Computed values

Compound & System & Method & Remark & Result \\
\hline
second transition state for Ge–Sn bond breaking in GeSn etching by liquid water (cluster model GeH$_3$-SnH$_3$) & 3 further explicit waters, in pure water, direct path with no adduct; at this point: H transfer & B3LYP-D4/C-PCM & - & length of the Ge–Sn bond to the leaving group 4.435 Å; absolute value of the imaginary frequency 1268 cm⁻¹ \\
fifth transition state in the aqueous cleavage of the Ge-Sn bond of GeF3-SnH3 (a cluster model of GeSn) by F⁻ & 3 further explicit waters, etchant at 1 mol/L, associative path; at this point: 2 H transfers & B3LYP-D4/C-PCM & - & length of the Ge–Sn bond to the leaving group 4.743 Å; absolute value of the imaginary frequency 1292 cm⁻¹ \\
intermediate in the aqueous oxidation of the Ge-Sn bond of Ge(OH)3-SnH3 (a cluster model of GeSn) by HO2⁻ & 3 further explicit waters, etchant at 1 mol/L, multistep oxidation; at this point: adduct & B3LYP-D4/C-PCM & - & length of the Ge–Sn bond to the leaving group 2.641 Å \\
aqueous-phase Ge(OH)$_3$-SnH$_3$ & before any attack on the bond shown by the dash & B3LYP-D4/C-PCM & - & length of the Ge–Sn bond to the leaving group 2.630 Å \\
INT2 for Ge–Sn bond cleavage in Ge(OH)$_3$-SnH$_3$ (GeSn cluster model) by aqueous OH⁻ & 3 further explicit waters, etchant at 1 mol/L, associative path; at this point: with the bond broken and a new group on the center & B3LYP-D4/C-PCM & - & length of the Ge–Sn bond to the leaving group 4.206 Å \\
third transition state in the aqueous oxidation of the Ge-Sn bond of GeF3-SnH3 (a cluster model of GeSn) by peracetic acid & 3 further explicit waters, etchant at 1 mol/L, multistep oxidation; at this point: H transfer & B3LYP-D4/C-PCM & - & length of the Ge–Sn bond to the leaving group 7.012 Å; absolute value of the imaginary frequency 264 cm⁻¹ \\
the fifth transition state in the aqueous oxidation of the Ge-Sn bond of GeF3-SnH3 (a cluster model of GeSn) by H2O2 & 3 further explicit waters, etchant at 1 mol/L, multistep oxidation; at this point: Ge-O forms and O-O breaks & B3LYP-D4/C-PCM & - & length of the Ge–Sn bond to the leaving group 4.599 Å; absolute value of the imaginary frequency 474 cm⁻¹; interatomic distance r(Ge-O) for the developing bond 2.289 Å; ∠(incoming group···central atom–leaving group) 33 degrees \\
the second transition state in the aqueous cleavage of the Ge-Sn bond of Ge(OH)3-SnH3 (a cluster model of GeSn) by HF & 3 further explicit waters, etchant at 1 mol/L, associative path; at this point: Ge-Sn breaks & B3LYP-D4/C-PCM & the vibrations don't confirm a saddle & length of the Ge–Sn bond to the leaving group 3.738 Å; absolute value of the imaginary frequency 21 cm⁻¹ \\